DFT results

Compound & Symmetry & System & Theory & Remark & Result \\
\hline
diamond-cubic Ge & - & - & optB86b-vdW & - & DOS near E_F (about ±0.4 eV) 0.035 states/eV per atom \\
zinc-blende GaAs & #216 & neutral As self-interstitial (As(i)), supercell size: 32 atoms & r2SCAN & - & theoretical electronic gap between occupied and empty levels 0.000 eV \\
antifluorite Li2Se & - & (111) facet, 13.7-Å-thick slab & PBEsol+D3 & - & surface energy γ 0.59 J/m^2 \\
Ti4VCN4 & #160 & - & PBEsol & - & DOS near E_F (about ±0.4 eV) 0.457 states/eV per atom \\
ε-AuSn2 & - & - & vdW-DF-cx & - & DOS near E_F (about ±0.4 eV) 0.393 states/eV per atom \\
Sn2GeSi21 & Cm & - & PBEsol & - & mean atomic volume 21.1 Å3/atom \\
Pb2HfTiO6 & #123 & - & PBEsol & - & enthalpy of formation -2.51 eV/atom \\
SrPtAs & #194 & Ga at the As position (GaAs), sublattice concentration 1/8 & PBE & doubtful & DOS near E_F (about ±0.4 eV) 0.502 states/eV per atom \\
stannite Cu2ZnSnS4 & - & Ga at the Sn position (GaSn), sublattice concentration 1/4 & r2SCAN & - & substitution energy -0.85 eV \\
MoReS4 & C2/m & sheet, 5 layers & PBE+D3(BJ) & - & workfunction 4.43 eV \\
PdNiBi2 & #164 & (11-20) facet, 8.4-Å-thick slab & PBEsol & - & workfunction 4.40 eV \\
Sn4Ge5Si5 & #1 & neutral Sn-on-Ge antisite defect (SnGe) (site 3 of 5), supercell size: 28 atoms & PBEsol & - & DOS near E_F (about ±0.4 eV) 0.051 states/eV per atom \\
ScAgGe & - & thin film exposing the (10-10) face, thickness ≈ 8 Å, indices referred to the ordered cell & PBEsol & - & DOS near E_F (about ±0.2 eV) 0.532 states/eV per atom \\
W2MoSi6 & #12 & (100) facet, 11.8-Å-thick slab & PBEsol & - & DOS near E_F (about ±0.2 eV) 0.464 states/eV per atom \\
MgIn2Se4 & #166 & nanosheet, 2 monolayers & PBE+D3(BJ) & - & electron band mass 0.12 m0 \\
wolframite-type ZnWO4 & - & (001) facet, 12.3-Å-thick slab & r2SCAN & - & EA 4.95 eV \\